First-principles data

Formula & Symmetry & Case & Functional & Remark & Result \\
\hline
ordered Hf$_{0.5}$Zr$_{0.5}$O$_2$ & Pc & tantalum atom occupying a hafnium lattice site adjacent to an yttrium atom occupying a zirconium lattice site, chemically ordered alloy, most stable configuration at every charge state & DD-r2SCAN & not checked against measurements & acceptor level (0/-) above E$_v$ 5.15 eV; d(E$_T$ − E$_V$)/dp, 0/-1 level 15 meV/GPa; d(E$_C$ − E$_T$)/dp, 0/-1 level -2 meV/GPa \\
α-quartz SiO$_2$(0001) hydroxylated with 9.7 geminal silanols per nm² & - & one impact of a neutral 50 eV Ar atom, incident along the normal, aimed at a point 0.1 Å from the highest Si atom, on a line that passes 1.36 Å from O at the top and 1.42 Å from O 0.2 Å below the top, slab at 0 K, at the moment of the greatest force on the projectile & RPBE on r2SCAN geometries & not checked against measurements; one trajectory, not a mean & potential energy relative to the slab at rest and the projectile at infinity 23.60 eV \\
a Ge dangling bond (backed by three O) near the interface of GeO2 on Ge(001) & - & 3.7 Å into the amorphous GeO2 from interface 2, total charge 0, reaction: Ge-H + HCl → Ge-Cl + H2 & r2SCAN & one path at one site in one model; an end point may not be fully relaxed; not checked against measurements & reverse activation energy 2.01 eV \\
cluster of 3 iron atoms on hydroxylated monoclinic HfO$_2$(-111) with 2.3 terminal OH per nm² and 2.3 bridging OH per nm² & - & lowest total energy among the structures sampled, no cluster-surface reaction & r2SCAN+rVV10 & this method missed its lab check; may include a change of the surface itself; rests on an intact structure that is metastable against reacting with the surface & E_(N−1) + E$_1$ − E$_N$ (adsorbed clusters and isolated adatom) 1.05 eV \\
Br-precovered (8.8 atoms/nm²), Si-terminated C54-TiSi$_2$(111) with adsorbed SiCl$_4$ & - & slab cell with a surface area of 1.36 nm² & rev-vdW-DF2 & this method missed its lab check on clean surfaces; the surface itself rearranges; the layer has a lower arrangement that the search missed; may include a further rebuilding of the surface; the layer is metastable & adsorbate binding energy (negative = attractive) -0.40 eV; shift in adsorption energy vs. the clean surface (positive if weaker) -0.02 eV \\
fluorinated α-Al$_2$O$_3$(0001) with 10.2 F/nm² & - & ligand transfer F* + GeCl4 → Cl* + GeFCl3, which hands Cl to a top Al atom (originally bonded to 2 O and 2 F), 1.37 nm² slab cell & ωB97M-V//r2SCAN+rVV10 & r2SCAN+rVV10 missed its lab check on barriers; a more strongly bound state lies off this path; the starting site has a lower form & effective activation energy E$_a$,eff (largest uphill climb from any state to a later one, desorption included) 0.74 eV \\
Ge dangling bond (backed by two Ge and one Si) with added F near the interface of SiO2 on relaxed Si0.25Ge0.75(001) & - & in the Si$_{0.25}$Ge$_{0.75}$, 0.5 Å away from interface 2 & HSE06 & one site in one model; the site was built around H, so may be tight; a lower structure may be missing; not checked against measurements & F binding energy at fixed charge state q = 0 (free-atom reference, positive = bound) 4.80 eV; binding energy of F in the p-type limit (E$_F$ at the Si$_{0.25}$Ge$_{0.75}$ VBM, free-atom reference, positive if bound) 4.80 eV; F binding energy relative to the gas-phase atom (positive when bound, E$_F$ midway between the VBM and CBM of Si$_{0.25}$Ge$_{0.75}$) 4.40 eV; fluorine binding energy referenced to the isolated atom in the n-type limit (Fermi energy at the CBM of Si$_{0.25}$Ge$_{0.75}$, positive if favorable) 3.98 eV \\
titanium monosilicide (TiSi) & Pnma & nitrogen at an interstitial site adjacent to a titanium monovacancy & RPBE + defect scattering theory & not checked against measurements; only the initial slope, as a whole at.% may add far less & direction-averaged residual resistivity per atomic percent in the dilute limit 115 μΩ cm per at.% \\
AlH(CH$_3$) adsorbed on the Al/Ni-terminated (110) surface of NiAl precovered with 3.0 Me-amd per nm² & - & 1.64 nm² cell, Me-amd: N,N'-dimethylacetamidinate & optB88-vdW//rev-vdW-DF2 & the same calculation in rev-vdW-DF2 missed its lab check on clean surfaces; the clean surface's cell may differ in width & shift in adsorption energy vs. the clean surface (positive if weaker) 0.03 eV \\
cubic gallium(III) arsenide & - & copper atom occupying a gallium lattice site adjacent to an oxygen atom occupying an arsenic lattice site, charge -1, C3v symmetry, local vibrational mode: the only one, 2-fold degenerate & RPBE at r2SCAN's lattice & - & ω$_{harm}$ (64-site cell, 1 k-point) 389 cm-1 \\
amorphous InGaO_x (In/Ga = 1/5) & - & O atom (bonded to 3 Ga at 1.88 to 1.91 Å) (the lower in coupling of 2 such), quenched sample no. 5, free of defects & r2SCAN with semicore states & such values missed their lab check; a learned potential made the glass & NQCC C_Q for ¹⁷O 5.86 MHz \\
Ge-Se bond breaking by H2O in the water-solvated GeH$_2$(OH)-SeGeH$_3$ cluster model of GeSe & - & 3 additional explicit water molecules, pure water, direct pathway without an adduct & ωB97M-V/C-PCM//B3LYP-D4 & this method missed its lab check & ΔG of the reactant complex vs. separated reactants (25 °C) 21.1 kJ mol⁻¹; ΔG$_{TS}$ vs. isolated reactants (Ge–O formation + Ge–Se scission + H transfer, T = 25 °C) 79.9 kJ mol⁻¹; relative Gibbs energy of the post-reaction complex (25 °C, separated reactants as zero) 70.9 kJ mol⁻¹ \\
oxalic acid cleavage of the W-O bond in WO$_2$(OH)-OWO$_2$OH, a cluster model of WO$_3$, in aqueous solution & - & 3 added explicit waters, c(etchant) = 1 mol/L, via initial addition of the new group to the metal & LC-ωPBE-D3(BJ)/SMD//B3LYP-D4 & this method missed its lab check; no saddle was found, so a constrained structure stands in for it; includes the metal's uptake of water; the metal may hold too few waters; forms with a further bridge, which can be much lower, were left out & free energy of the second transition state (formation of the W–O bond) relative to the isolated reactants at 25 °C -15.5 kJ mol⁻¹ \\
amorphous As$_2$Se$_3$ with one added Ni atom & - & defect charge +3, energetically preferred site of each cell, arithmetic mean over cells & r2SCAN & a learned potential made the glass; charge or spin leaves the guest in some cells; the guest binds to a flaw of the glass in some cells & Bader effective charge of Ni, positive for electron loss 0.56 e; total spin moment M$_{tot}$ 1 μ_B \\
oxygen vacancy in amorphous Sn–Zn–O (Sn:Zn = 1:1) & - & site mean, E$_F$ set to the CBM, μ = ½E(O$_2$) & r2SCAN & a learned potential made the glass; not checked against measurements; some of its traps are shallow in r2SCAN, and may ionise in a larger cell & formation energy in charge state 0 3.31 eV \\
PH$_3$ adsorbed on bare Si(111), with adatoms and rest atoms (2×2) & - & associative (non-dissociative) adsorption at 0.65 nm⁻² & r2SCAN+rVV10 & the gap nearly closes, so it's sensitive to the cell and method & surface distortion energy 0.69 eV; adsorbate deformation energy 0.19 eV; E$_{int}$ between the deformed adsorbate and surface -1.49 eV; dispersion component of the adsorption energy from the nonlocal correlation functional -0.16 eV; ΔZPE_ads 0.09 eV; highest normal-mode wavenumber of the adsorbate in the harmonic approximation 2457 cm-1 \\
(Y, V)-codoped t-HfO$_2$ (P42/nmc) with dopants on 3.12% and 3.12% of cation sites, respectively & - & stress-free, Hf$_{30}$YVO$_{64}$ SQS supercell, one configuration & LDA & the same calculation in r2SCAN+rVV10 missed its lab check; the tetragonal cell is distorted, and is tetragonal only on average & energy above the polar orthorhombic phase (Pca2_1) 30.7 meV per formula unit \\
bare (10-10) face of GaN & - & C atom (bonded to 3 H and N; one of 2 alike) of intact adsorbed SiMe3(NMe2), coverage = 1.01/nm2 & HSE06 ΔSCF on r2SCAN+rVV10 geometries & not checked against measurements; at best metastable, as a reacted form is lower & shift in carbon 1s binding energy from its value for C bonded to 3 H and one N in N,N-dimethyltrimethylsilylamine vapour -0.19 eV \\
rutile SnO2 & P42/mnm & Ru on Sn's site, net spin 3 μB at charge +1 and 2 μB at charge 0 & HSE06 & such energies were too low in their lab check & classical (Franck-Condon) emission energy for radiative electron capture at charge +1 0.81 eV; Franck-Condon photoionization energy for electron release from charge 0 2.18 eV; E$_{em}$ for hole capture at q = 0 (vertical, if radiative) 0.68 eV; Franck-Condon photoionization energy for hole release from charge +1 2.05 eV \\
amorphous In-Ga oxide (In:Ga = 2:1) & - & In atom (neighbours O at 2.06, 2.11, 2.17, 2.18, 2.36 and 2.39 Å; nearest metal Ga at 3.16 Å; 2.43 Å from the defect) at interstitial H (charge +1; as a hydroxyl; nearest metals In at 2.4 Å, In at 2.4 Å, In at 3.0 Å, Ga at 3.1 Å and Ga at 3.1 Å) & HSE06 on r2SCAN geometries & such values missed their lab check, which had only other elements; a learned potential made the glass; the sign means little, as η is near 1 & quadrupole coupling constant C_Q of ¹¹⁵In -309 MHz; electric field gradient asymmetry parameter 0.98 \\
the aqueous oxidation of the Si-Si bond of Si(SiH3)(OH)2-SiH3 (a cluster model of silicon) by HOCl & - & 3 further explicit waters, etchant at 1 mol/L, one-step oxidation & ωB97M-V/C-PCM//B3LYP-D4 & this method missed its lab check; only the oxidant's O transfer was searched, and its Cl transfer may be much faster & Δ‡G at 25 °C (greatest increase from the reactants or any preceding local minimum) 84.1 kJ mol⁻¹; log₁₀(k$_{TST}$/s⁻¹) per bond (25 °C, [etchant] = 1 M) -1.9 \\
amorphous GaZnO_x (Ga/Zn = 5/1) & - & O atom (bonded to 3 Ga; 2.89 Å from the defect) (the lower in shift of 2 such) at interstitial H (charge -1; as a hydroxyl; nearest metals Ga at 2.3 Å, Zn at 2.4 Å, Ga at 2.6 Å, Ga at 3.1 Å and Zn at 3.2 Å) & r2SCAN & not checked against measurements; a learned potential made the glass; metals trap two of the electrons; without the cell's charged background, about 0.2 eV higher per unit of positive charge; with the core hole its sign may differ & O 1s binding energy shift without final-state effects, relative to the O average in the defect-free film 0.15 eV; initial-state chemical shift of the O 1s XPS binding energy from the same atom's defect-free value 0.09 eV \\
HCOOH* → COOH* + H* on Ir(111) precovered with 7.8 CO/nm² & - & slab cell with a surface area of 1.03 nm² & harmonic transition-state theory on rev-vdW-DF2 & this method missed its lab check on clean surfaces' barriers; the layer rearranges into a higher form than its reference, and a lower one may exist; any barrier to entering the layer is left out; the saddle is mainly another motion than the bond's breaking & log10(reaction probability per collision from the gas) at 300 °C, site blocking by the layer ignored -6.6 \\
InP (110) surface, bare before adsorption, with 5.4 × 10¹⁴ I atoms/cm² adsorbed & - & 1.47 nm² slab cell & r2SCAN+rVV10 & a rebuilt layer, which a real surface needn't reach; from a provisional projection & mean ICOHP of the intact In–P back bonds before modification, for surface In bonded to 1 I of the added atoms -4.62 eV; average In-P back-bond ICOHP after surface modification (unbroken bonds, surface In with 1 added I) -4.45 eV \\
titanium trialuminide (TiAl$_3$) & I4/mmm & bromine at an interstitial site, most stable site, Br takes a site of Al and pushes that atom out, Br next to 6 Al and 3 Ti, host Al displaced off the lattice sites & r2SCAN & - & Br LVM energy (lowest of 3 modes, fixed host) 14 meV; Br LVM energy (middle of 3 modes, fixed host) 16 meV; ħω_max of the three Br modes (fixed host) 22 meV \\
monoclinic gallia & - & iron atom occupying a gallium lattice site adjacent to a magnesium atom occupying a gallium lattice site, charge -1, spin 5/2, on the Ga site with 6 O at a mean 2.00 Å and the Ga site with 6 O at a mean 2.00 Å, about C1 symmetry, nucleus: O with 2 Ga at 1.83 to 1.84 Å and 1 Fe at 1.98 Å, 1.98 Å from the atom with the most spin & DD-PBE0 on HSE06 geometries & - & ¹⁷O hyperfine coupling (A$_{xx}$ + A$_{yy}$ + A$_{zz}$)/3 -15.7 MHz; electron–nuclear dipolar coupling constant T for ¹⁷O (A∥ = A$_{iso}$ + 2T) -1.98 MHz; eQV_zz/h at the ¹⁷O nucleus 5.90 MHz; net spin within the atom's Voronoi cell 0.098 electrons \\
disilicon dinitride oxide (Si$_2$N$_2$O) & Cmc2$_1$ & titanium atom occupying a silicon lattice site, total magnetic moment 2 μB for q = -2 and 1 μB for q = -3, metastable configuration at q = -2 & HSE06 & one charge is never the lowest (negative U); such values missed their lab check & energy released on relaxing charge state -2 from the equilibrium geometry of charge state -3 to its own 1.09 eV; Huang–Rhys factor on the q = -2 potential energy surface, starting from the q = -3 structure 19; effective phonon energy ħΩ in charge state -2, along the -2/-3 configuration coordinate 50 meV; energy released on relaxing charge state -3 from the equilibrium geometry of charge state -2 to its own 1.25 eV; Huang–Rhys factor on the q = -3 potential energy surface, starting from the q = -2 structure 19; effective phonon energy ħΩ in charge state -3, along the -2/-3 configuration coordinate 58 meV \\
RuAl(110)/FE-Hf$_{0.5}$Zr$_{0.5}$O$_2$(001) (Pca2_1)/RuAl(110) junction at zero bias (short circuit) & - & 8 cation planes thick, ordered alloy, CsCl-type RuAl strained to fit the film, abrupt single-domain model, polarization counted from cubic fluorite, with 1 O added for each outermost cation at its top interface, polarized toward the top interface & HSE06 band edges on the r2SCAN+rVV10 line-up & this method missed its lab check & n-type Schottky barrier with polarisation pointing away from the interface 2.04 eV; Φ$_n$ (P pointing toward the interface) 1.95 eV; Schottky barrier for holes Φ$_{Bp}$ (P away from the contact) 3.73 eV; p-type Schottky barrier with polarisation pointing towards the interface 3.82 eV \\
ordered Sc$_{0.125}$Al$_{0.875}$N & Cm & silicon at an interstitial site, ordered alloy & HSE06 & - & closest silicon–nitrogen distance, charge state 0 1.68 Å \\
wurtzite aluminium nitride & - & zirconium atom occupying an aluminum lattice site adjacent to a zirconium atom occupying an aluminum lattice site, charge +1, spin 1/2, about Cs symmetry, nucleus: Al with 4 N at 1.85 to 1.90 Å, 3.25 Å from the atom with the most spin & PBEsol on HSE06 geometries & - & e²qQ/h of ²⁷Al -3.56 MHz; net spin within the atom's Voronoi cell 0.007 electrons \\
Si-site Cu at the commensurate WSi$_2$(110)/TaN(0001) heterointerface, with tetragonal WSi$_2$ and Ta-terminated TaN of WC type & - & 1 solute per 0.71 nm², 4:9 surface unit cell match, twist angle 0.2°, TaN strain 3.1% and 2.3% & r2SCAN & not checked against measurements; an idealized interface, with no sites tried inside the TaN; the host has moments that may be an artifact; the conductor would break within itself first & E$_{seg}$ at the TaN fracture surface vs. a bulk WSi$_2$ substitutional site (negative = bound) 0.15 eV \\
diamond (Fd-3m) with Sb_C defects at a concentration of 5.5×10²¹ cm⁻³ (site fraction 3.12%) & - & regularly spaced neutral dopants, constrained to the pristine r2SCAN cell, no SO coupling & TASK on r2SCAN geometries & not checked against measurements & Fermi energy measured from the bottom of the conduction band in the dopant-free host with as many added electrons and a uniform neutralizing background 0.674 eV \\